First-principles data

Sc3B2N5 (I-4m2) by DFT (r2SCAN) (remark: doubtful) => hole mass (harmonic mean over directions) 1.512 m_e
MnCu₅As (P4/mmm, No. 123) by PET-OMat-S (machine-learned potential) => volume 13.9 Å³ per atom
tetragonal copper nitroprusside (FeCuC₅N₆O), +1.6% biaxial strain parallel to (110) by DFT (PBEsol) => largest spin moment on one atom 0.631 μB, energy relative to the unstrained cell 2.414 meV/atom, mean in-plane stress, positive in tension 1.408 GPa
Ba₆Cr₃O₁₄ (P3, No. 143) by DFT (r2SCAN) => density 5.077 g/cm³, mean distance to the nearest neighbour 1.980 Å, lattice constant a 9.446 Å, lattice constant c 5.096 Å, mean distance from the Cr site to its first shell of neighbours 1.785 Å
GaBN₂ (R3m, No. 160) by DFT (r2SCAN) => mean electron mass 0.43 electron masses
Ga₂B₄AsSb₅ (Pmm2, No. 25) by DFT (PBEsol) (remark: without LO-TO splitting) => top optical phonon 591 cm⁻¹
KRbCd₂Sb₂Cl₁₂ (C2, No. 5) by DFT (r2SCAN) => energy of formation -1.40 eV per atom
Ta2WSi3C6 (P3m1) by PET-OMat-S (machine-learned potential) => energy of formation 0.04 eV per atom